Simulation summary

W3MoO12 (space group P4), -2% biaxial strain in the (100) plane | PET-OMat-S (machine-learned potential) | lowest optical phonon at the zone centre (negative if imaginary) -147.0 cm⁻¹
tetragonal BaC2 | PBEsol | lowest optical phonon at the zone centre (negative if imaginary) 152.4 cm⁻¹ | mean electronic relative permittivity 3.615 | long-wavelength refractive index (mean over directions) 1.901 | birefringence (extraordinary less ordinary index) 0.143
CSi3 (space group R3m) | PET-OMAD-S (machine-learned potential) | lowest optical phonon at the zone centre (negative if imaginary) 161.6 cm⁻¹
SrAl2ZrO6 (space group P4/mmm) | MACE-MPA-0+D3(BJ) (machine-learned potential) | lowest optical phonon at the zone centre (negative if imaginary) -205.7 cm⁻¹
In3AsSb2 (space group Imm2), pressure: 1 GPa | PET-OMat-S (machine-learned potential) | lowest optical phonon at the zone centre (negative if imaginary) 38.72 cm⁻¹
BaSe3 (space group P-42_1m) | r2SCAN | lowest optical phonon at the zone centre (negative if imaginary) 57.77 cm⁻¹
GeSi7 (space group Pm), [001] axis strained by +2.4%, remaining dimensions unchanged | GFN1-xTB (tight binding) | lowest optical phonon at the zone centre (negative if imaginary) 76.99 cm⁻¹
monoclinic InSe, uniaxial [010] strain of +1.5% | PET-OMAD-S+D3(BJ) (machine-learned potential) | lowest optical phonon at the zone centre (negative if imaginary) 41.79 cm⁻¹
HfNbCl6 (space group Fm-3m) | SevenNet-0 (machine-learned potential) | lowest optical phonon at the zone centre (negative if imaginary) -86.27 cm⁻¹
WTa3N4 (space group P2/m) | PET-OMat-S (machine-learned potential) | lowest optical phonon at the zone centre (negative if imaginary) 75.49 cm⁻¹
MoMnAl (space group I4mm) | PET-OMat-S (machine-learned potential) | lowest optical phonon at the zone centre (negative if imaginary) 242.0 cm⁻¹
Nb2AsP (space group Imm2) | PET-OMAD-S (machine-learned potential) | lowest optical phonon at the zone centre (negative if imaginary) 149.7 cm⁻¹